| compound | system | functional | remark | zirconium 3d5/2 core-electron binding energy shift (ΔCEBE) from the same level in the substrate [eV] | initial-state contribution to the Zr 3d5/2 core-level shift relative to the substrate peak [eV] | core-hole screening contribution to the Zr 3d5/2 BE shift relative to the substrate signal [eV] |
|---|---|---|---|---|---|---|
| monoclinic ZrO₂(1̄11) hydroxylated to 4.5 bridged OH groups/nm² | surface Zr atom (bonded to 6 O, and to O of the adsorbate; 1.6 Å below the adsorbate-free surface's top heavy atom) beside reacted MeSO3H (split into CH3O3S (on Zr) and H (on O)), surface concentration Γ = 0.75 nm⁻² | r2SCAN ΔSCF on r2SCAN+rVV10 geometries | its lab check passed, but had no case like this; other products may be lower; less sure for a transition metal in a compound | -0.23 | -0.35 | 0.12 |